Calculated properties

Within DFT (r2SCAN), AsHK in C2/m is found to have an electron effective mass mn* (density of states) of 0.73 mₑ, a CB effective density of states at room temperature of 1.6e+19 cm^-3, an energy difference between the first and second conduction bands of 0.91 eV, a hole effective mass mh* of 0.52 mₑ, an effective hole mass for density of states calculations of 0.58 mₑ and a VB effective density of states at room temperature of 1.1e+19 cm^-3. CsYP2O7 in P21/c was studied in DFT (r2SCAN), where its electron effective mass mn* (density of states) equals 0.52 mₑ, its CB effective density of states at room temperature equals 9.3e+18 cm^-3, its energy difference between the first and second conduction bands equals 0.77 eV, its hole effective mass mh* equals 13 mₑ, its effective hole mass for density of states calculations equals 10 mₑ and its VB effective density of states at room temperature equals 7.9e+20 cm^-3.